Calculated properties

Task: estimate the r2SCAN molecular dynamics result for a recoiling Si atom in Si (Fd-3m) (bonded to 4 Si, 144-atom cell at 0 K, kicked about 3° off [110], 37° from pointing at a bonded neighbour, on a line that passes 0.2 Å from the Si atom 3.8 Å ahead, one trajectory after a recoil of 14.3 eV) (remark: from the last frame, without relaxing).
Answer: final number of silicon vacancies (V_Si) 1, number of surviving interstitials, off-site atoms and antisites 1, number of atoms relocated to another lattice site of their own species 1 and final PKA displacement 4.7 angstrom